First-principles data

GaAl2B3N6 (Cm), +1.5% [100] uniaxial strain by PBEsol → average electron effective mass 0.59 m_e
MgZnSn2O6 (R3) by rigid-ion Morse (force field) (remark: without LO-TO splitting) → highest optical phonon frequency at Γ 753 cm^-1
AuMnC2O6 (R-3) by LDA → ΔH_f -1.3 eV per atom
CoAg2Al (P3m1), pressure: 5 GPa by LDA (remark: doubtful) → electron spin polarization in an energy window around E_F -38.76 %, largest atomic spin magnetic moment 1.092 Bohr magnetons
In2AlGaSb3As (Cm) by r2SCAN → average electron effective mass 0.04 m_e
alpha-LiAlO2 (R-3m), -1% [0001] uniaxial strain by PET-OMat-S+D3(BJ) (machine-learned potential) → strain energy per atom 0.714 meV per atom, uniaxial stress (tension positive) -2.860 GPa
stage-1 LiC6, +3% equibiaxial strain in (0001), other strain components zero by GFN1-xTB (tight binding) → D(E) averaged from about 0.2 eV below to about 0.2 eV above E_F 0.208 states/eV per atom, strain energy per atom 51.26 meV per atom, mean in-plane stress σ_∥ (positive = tensile) 29.91 GPa
InGa3Al2P6 (P3m1) by GFN1-xTB (tight binding) → mean atomic volume 23 Å3/atom
ScInN2 (R-3m), +1.2% [1-100] uniaxial strain by PBE → average transverse strain -0.271 %
Ti3GeS4O (P-6m2), on the lattice of V3GeS4O by LAK → D(E) averaged from about 0.2 eV below to about 0.2 eV above E_F 0.545 states/eV per atom
CoFe3B4 (Pm) by WC → calculated band gap E_g 0.0 eV
Fe9AuSn2 (Cmmm) by PBEsol → net magnetic moment μ 1.7 μB per atom
HfZr3O8 (P-4m2), +1.6% [110] uniaxial strain by PET-OMat-S (machine-learned potential) → mean atomic volume 12 Å3/atom
Ti3O5 (C2/m), -1% biaxial strain in the (100) plane by PBE (remark: doubtful) → D(E) averaged from about 0.4 eV below to about 0.4 eV above E_F 0.391 states/eV per atom
TeSe (P3221), +1.6% equibiaxial strain in (0001), other strain components zero by PET-OMat-S+D3(BJ) (machine-learned potential) (remark: without LO-TO splitting) → highest optical phonon frequency at Γ 176 cm^-1
AgFeO2 (Cmcm), +1% [100] uniaxial strain by HSE03 → largest atomic spin magnetic moment 4.048 Bohr magnetons